Simulation summary

r2SCAN with half a core hole run on amorphous In-Ga oxide (In:Ga = 1:2), O atom (of a hydroxyl; neighbours In at 2.13 Å (which has 6 O), In at 2.17 Å (6 O); H at 0.980 Å; 0.98 Å from the defect) at interstitial H (charge +1; as a hydroxyl; nearest metals Ga at 2.4 Å, In at 2.5 Å, Ga at 2.6 Å, In at 2.7 Å and Ga at 2.8 Å) (remark: such values missed their lab check; a learned potential made the glass) finished: shift of the onset of the O K-edge absorption (relative to the same atom without the defect) = 1.78 eV, shift of the centroid of the O K-edge absorption (relative to the same atom without the defect) = 1.51 eV
rev-vdW-DF2 run on hydroxylated α-Al2O3(0001) slab bearing 15.3 bridging OH per square nanometer of surface, band of the Si-O stretch of O bonded to two Al and Si (one mode per cell) at the reacting site after the step O-H* + SiMe2(NMe2)2 → O-SiMe2(NMe2)* + HNMe2, 1.4 nm² supercell (remark: such values missed their lab check in r2SCAN+rVV10; the product may have lower forms) finished: harmonic wavenumber = 888 cm-1
DFT (r2SCAN) run on zircon-type hafnium silicate, complex formed by La incorporated on the Hf sublattice and a vacancy on the O sublattice, charge state -1 (remark: such values missed their lab check, which had only other elements; the frozen core may make Hf's shifts 10 to 20% too large) finished: initial-state Hf 4f binding-energy shift from the perfect crystal (one atom 2.9 Å from the defect's centre) = -0.37 eV
r2SCAN+rVV10 + transition-state theory with a kT/h prefactor run on V_O near the a-SiO2/β-Ga2O3(-201) interface, 0.4 Å into the amorphous SiO2 from interface 1, total charge 0, reaction: the O vacancy + H2 → 2 H on its cations (remark: one path at one site in one model; not checked against measurements) finished: log10 of the zero-point-corrected forward rate per second (at 125 °C) = 6.9, log10 of the zero-point-corrected forward rate per second (at 400 °C) = 9.6, log10 of the zero-point-corrected reverse rate per second (at 125 °C) = -23.7, log10 of the zero-point-corrected reverse rate per second (at 400 °C) = -8.5
DFT (r2SCAN) run on an extra C atom in amorphous Ta75Si25, in one cell, at the most stable site, with nearby atoms Ta 2.11, Ta 2.12, Ta 2.19, Ta 2.21, Ta 2.29, Ta 2.31 Å away (remark: a learned potential made the glass) finished: vibrational frequency of C in the fixed host (lowest of three modes) = 485 cm⁻¹, vibrational frequency of C in the fixed host (middle of three modes) = 625 cm⁻¹, vibrational frequency of C in the fixed host (highest of three modes) = 724 cm⁻¹
r2SCAN + one-dimensional multiphonon theory with HSE06 coupling run on GaN (gallium nitride), complex formed by Al incorporated on the Ga sublattice and Be incorporated on the Ga sublattice, net magnetization 1 μB (q = 0), 0 μB (q = -1) (remark: one charge would lose its carrier to a band; from an extrapolated curve; other routes probably dominate; such values missed their lab check badly, and real capture can be far faster) finished: direct multiphonon capture cross-section at 300 K (hole capture at charge -1) = 1e-19 cm²
RPBE on r2SCAN geometries run on orthorhombic IrSi (iridium monosilicide) in #62, Al diffusion via vacancies, at a Si lattice site with a paired Si vacancy, cell axes ordered b < a < c, rich limits bounded by the pure elements or by spontaneously forming vacancies, no competing compounds included (remark: the same calculation in r2SCAN missed its lab check; diffusion in real samples may be far faster) finished: activation energy of diffusion with equilibrium vacancies (Ir-rich) = 2.86 eV, activation energy of diffusion with equilibrium vacancies (Si-rich) = 4.19 eV
LAK on r2SCAN geometries run on amorphous In-Ga-Zn oxide (In:Ga:Zn = 3:2:1), O atom (bonded to 2 In, 1 Ga and 1 Zn at 2.01 to 2.11 Å), defect-free, quenched sample 7 (remark: such values missed their lab check; a learned potential made the glass) finished: quadrupole coupling C_Q of ¹⁷O = 2.28 MHz
r2SCAN on HSE06 geometries run on 4H-silicon carbide, complex formed by Mg incorporated on the Si sublattice and P incorporated on the Si sublattice, 4H polytype, charge +1, spin 1, on the quasi-cubic site of Si and the quasi-cubic site of Si, about C1 symmetry, nucleus: C with 3 Si at 1.83 to 1.84 Å and 1 Mg at 2.10 Å, 3.42 Å from the atom with the most spin (remark: in a test radical the isotropic part was over 25% off the all-electron value) finished: isotropic ¹³C hyperfine coupling a = 16.0 MHz, axial ¹³C hyperfine coupling b (A∥ = a + 2b) = 9.19 MHz
r2SCAN+rVV10 run on HNMe2 adsorbed on GaAs(100)-(2×2), ending in As dimers with one H each, intact molecule, surface coverage 0.78 nm^-2 finished: shortest bond from adsorbate N to surface As = 2.56 Å
r2SCAN on r2SCAN+rVV10 geometries run on clean β-Ga2O3(010) surface, Si atom (in C6H16NSi; bonded to 2 H and N, and to 2 O of the surface) of reacted SiH3(NiPr2) (split into C6H16NSi (on Ga and O) and H (on Ga)), adsorbed at an areal density of 0.73/nm² (remark: the surface is metastable, as it has a lower form; other products may be lower) finished: Bader charge of Si (ground state) = 2.89 e, Bader charge of Si (with the core hole, counting its charge) = 2.39 e, adsorbate's gain of Bader electrons with the core hole (which overstates the charge transfer) = 0.49
r2SCAN molecular dynamics run on F/Si(100)-(2×1) (two F per dimer, one on each atom), one impact of a neutral 50 eV Ar atom, incident at 75° from the normal, on a line that passes 0.63 Å from F 1.5 Å above the top and 1.83 Å from F 1.5 Å above the top, slab at 0 K (remark: not checked against measurements; one trajectory, not a mean) finished: lateral kinetic energy of the SiF ejected from the front (as it comes clear) = 0.70 eV
PBEsol on r2SCAN+rVV10 geometries run on a shorted capacitor of polar (Pca21) Hf0.5Zr0.5O2 (001) between RuAl(110) electrodes, 8 cation planes thick, ordered alloy, CsCl-type RuAl strained to fit the film, abrupt single-domain model, polarization counted from cubic fluorite, with 1/2 H added for each outermost cation at its top interface, polarized away from the top interface (remark: not checked against measurements) finished: shift of the top interface's electron barrier from the stoichiometric interface's = -0.09 eV
LAK on r2SCAN geometries run on amorphous In-Ga-Zn-O (In:Ga:Zn = 2:1:2), Ga atom (bonded to 4 O; to 5 O without the defect; 2.05 Å from the defect) at an O vacancy holding one H (charge +1; as H on metal; the missing O was bonded to 2 In and 1 Ga; nearest metals In at 2.0 Å, Ga at 2.0 Å, In at 2.1 Å, Ga at 3.2 Å and Zn at 3.6 Å) (remark: such values missed their lab check; a learned potential made the glass; includes a lasting rearrangement of the glass) finished: quadrupole coupling C_Q of ⁷¹Ga = 21.6 MHz
r2SCAN+rVV10 run on hydroxylated monoclinic HfO2(-111), with 2.3 terminal OH and 2.3 bridging OH per nm², band of the antisymmetric Hf-O stretch of O bonded to three Hf and Ru (mixed with the Hf-O stretch of O bonded to two Hf and Ru; the lower in wavenumber of 2 such; 2 modes per cell) at the reacting site after the step O-H* + RuCp2 → O-Ru(C5H5)* + CpH, 1.3 nm² cell (remark: the product may have lower forms) finished: mean length of the stretching bonds = 2.197 Å, Cartesian force constant between the bond's two atoms (along the bond) = 2.3 eV/Å², share of the named motion in the band = 30 %
ωB97X-D3(BJ) run on transition state of the gas-phase abstraction Ni(Me-amd)2 + H → Ni(CH3NC(CH3)NCH2)(Me-amd) + H2, doublet path; Me-amd: N,N'-dimethylacetamidinate (remark: spin-contaminated) finished: magnitude of the imaginary frequency = 899 cm-1, Ni-H distance (additional bond between the two reactants) = 1.54 Å, Ni-H Mayer bond order (additional bond between the two reactants) = 0.48, total Hirshfeld charge on the first reactant's atoms = -0.02 e, net spin population on the first reactant's atoms = 0.98
DFT (r2SCAN) run on amorphous indium-zinc oxide (2:1 In:Zn), In atom (with a share of the trapped electrons; neighbours O at 2.13, 2.27, 2.28, 2.34 and 2.43 Å; nearest metal In at 2.88 Å; 1.66 Å from the defect) at an O vacancy (charge 0; the missing O was bonded to 3 In; nearest metals In at 1.3 Å, In at 1.7 Å, In at 3.4 Å, Zn at 3.5 Å and In at 3.5 Å) (remark: such values missed their lab check, which had only other elements; a learned potential made the glass; the structure isn't a minimum in HSE06; it may ionize in a larger cell; includes a lasting rearrangement of the glass) finished: quadrupole coupling C_Q of ¹¹⁵In = -103 MHz, field-gradient asymmetry η = 0.62
r2SCAN molecular dynamics run on initially bare Cu(111), then modified (added O: 6.1 per nm²), recoil ejection of Cu from the surface, kick along the outward normal to the Cu atom, which has 9 Cu-Cu and 1 Cu-O bonds to the surface and lies 1.13 Å below the highest atom, 0.66 nm² cell at 0 K (remark: this method missed its lab check on differences between elements' cohesive energies; it probably has to squeeze past another atom; from the kinematics of one elastic head-on hit from behind, so not a sputtering threshold) finished: minimum He ion energy to give the threshold recoil = 31.2 eV, minimum Ne ion energy to give the threshold recoil = 9.51 eV, minimum Ar ion energy to give the threshold recoil = 7.34 eV, minimum Kr ion energy to give the threshold recoil = 7.09 eV, minimum Xe ion energy to give the threshold recoil = 7.92 eV, minimum electron energy to give the threshold recoil = 172 keV
HSE06 ΔSCF on r2SCAN+rVV10 geometries run on (0001) surface of β-Si3N4 with OH and NH coverages of 6.0 and 6.0 nm⁻², Al atom (bonded to O and 2 C, and to O of the surface) of intact adsorbed AlMe2(OiPr), adsorbed at an areal density of 0.67/nm² (remark: its lab check passed, but had no case like this; the surface is metastable, as it has a lower form; its calibration, in a metal, may not carry over) finished: core-level Al 2p3/2 binding energy (from the vacuum level of the adsorbate-free surface, calibrated to one measured line) = 78.53 eV
hybrid DFT (HSE06) run on AlN (aluminum nitride), Na incorporated on the Al sublattice, charge -1, spin 1/2, about Cs symmetry, nucleus: N with 4 Al at 1.88 to 1.90 Å, 2.83 Å from the atom with the most spin, mean of 2 alike finished: principal ¹⁴N hyperfine value (smallest in size) = 0.91 MHz, principal ¹⁴N hyperfine value (middle in size) = 0.92 MHz, principal ¹⁴N hyperfine value (largest in size) = 9.04 MHz, core-polarization part of the isotropic ¹⁴N hyperfine coupling = -2.54 MHz
hybrid DFT (HSE06) run on α-quartz SiO2 in P3221, Zr on Si's site next to interstitial O, net spin 1 μB at charge -1 and 0 μB at charge -2, in a metastable form at charge -1 finished: transition level above valence band (-1/-2) = 4.11 eV, transition level below conduction band (-1/-2) = 3.71 eV
r2SCAN+rVV10//rev-vdW-DF2 run on HCOOH* dissociation to CHOH* + O* on PF3/Ru(0001) with 2.9 PF3 species/nm², 1.02 nm² surface supercell (remark: not checked against measurements; an adsorbed state may be short-lived) finished: reaction energy (each species adsorbed separately) = -0.57 eV
DFT (LDA) run on strontium and niobium co-doped ZrO2, antipolar orthorhombic phase (Pbca), at 6.25% and 12.5% of cation sites, respectively, zero external stress, random alloy modelled by one Zr26Nb4Sr2O64 SQS (remark: not checked against measurements) finished: shortest edge of the pseudocubic cell = 4.997 Å, middle edge of the pseudocubic cell = 5.043 Å, longest edge of the pseudocubic cell = 5.222 Å
DFT (r2SCAN) run on amorphous In-Ga-Zn-O (In:Ga:Zn = 3:1:2), O atom (bonded to 3 In and 1 Zn; 2.02 Å from the defect) at interstitial H (charge -1; as a hydroxyl; nearest metals Ga at 2.3 Å, In at 2.6 Å, In at 2.8 Å, In at 2.8 Å and Ga at 3.0 Å) (remark: not checked against measurements; a learned potential made the glass; it may ionize in a larger cell; metals trap two of the electrons, and in HSE06 such forms are almost never as stable as charge +1; without the cell's charged background, about 0.2 eV higher per unit of positive charge; with the core hole its sign may differ) finished: initial-state O 1s binding-energy shift (relative to its element's mean in the defect-free film) = 0.24 eV, initial-state O 1s binding-energy shift (relative to the same atom without the defect) = 0.34 eV
DFT (r2SCAN) run on Ti in P63/mmc, S trapped at a vacancy, S next to 10 Ti, including the vacancy's formation, S taken from H2S with release of H2 (remark: not checked against measurements) finished: solution energy (without zero-point energy) = -0.99 eV, solution energy (with zero-point energy) = -1.08 eV
DFT (r2SCAN) run on Co-for-Al substitution at the coincidence-site-lattice interface of NiAl(110) with O-terminated α-quartz SiO2(0001), solute in place of Al, 1.4 Å away from the interface plane, areal density one solute per 1.74 nm², 15:8 cell matching, rotation angle 30°, SiO2 in-plane strains of 2.9% and 0.8% (remark: not checked against measurements; an idealized interface, with no sites tried inside the SiO2; the partner has distorted) finished: segregation energy from a substitutional site in bulk NiAl (negative if bound) = -0.07 eV
HSE06 on r2SCAN geometries run on amorphous gallium-zinc oxide (1:5 Ga:Zn), Zn atom (neighbours O at 1.96, 1.97, 2.00 and 2.07 Å; nearest metal Zn at 2.67 Å; 2.36 Å from the defect) at interstitial H (charge +1; as a hydroxyl; nearest metals Zn at 2.4 Å, Zn at 2.4 Å, Zn at 2.5 Å, Zn at 2.5 Å and Zn at 2.7 Å) (remark: such values missed their lab check; a learned potential made the glass) finished: quadrupole coupling C_Q of ⁶⁷Zn = -13.0 MHz, field-gradient asymmetry η = 0.84
DFT (r2SCAN) run on cubic BN (F-43m) doped with Ge on 1.56% of the B sites (1.3×10²¹ cm⁻³), without spin-orbit coupling, periodic arrangement of neutral dopant atoms, undoped bulk r2SCAN cell dimensions (remark: not checked against measurements) finished: Fermi level above the conduction band edge (undoped host with as many electrons in jellium) = 0.481 eV
ωB97M-V//ωB97X-D3(BJ) run on protonolysis reaction WO2(NH2)Cl(g) + NH3(g) → WO2(NH2)2(g) + HCl(g) (remark: this method missed its lab check on transition metals' reaction enthalpies) finished: reaction enthalpy at 298 K = 50.1 kJ/mol, Gibbs energy of reaction at 100 °C and 1 bar = 52.5 kJ/mol, Gibbs energy of reaction at 200 °C and 1 bar = 52.8 kJ/mol, Gibbs energy of reaction at 300 °C and 1 bar = 52.9 kJ/mol, Gibbs energy of reaction at 400 °C and 1 bar = 52.8 kJ/mol
r2SCAN with semicore states run on amorphous gallium-zinc oxide (1:1 Ga:Zn), Zn atom (bonded to 4 O at 1.92 to 2.08 Å), defect-free, melt-quenched sample 6 (remark: such values missed their lab check; a learned potential made the glass) finished: quadrupole coupling C_Q of ⁶⁷Zn = -16.3 MHz
ωB97M-V//r2SCAN+rVV10 run on F-covered monoclinic ZrO2(-111), 18.0 F atoms/nm², reaction Zr(NH2)4* → Zr vacancy + Zr(NH2)4(g) at a top Zr atom (originally bonded to 6 F; already out on the surface, 6.4 Å from its lattice site), after surface restructuring, in a cell of 1.33 nm² (remark: not checked against measurements; a state may be metastable; includes a rearrangement of the surface; the surface has many rebuilt forms, and lower ones may exist; the surface is metastable, as it has a lower form) finished: desorption energy of the etch product = 4.79 eV
rev-vdW-DF2 run on the reaction NH3* + O* → NH2* + OH* on Al/Cu-terminated θ-CuAl2(101) (remark: this method missed its lab check; the surface itself rearranges) finished: activation barrier from the separately adsorbed reactants = 0.70 eV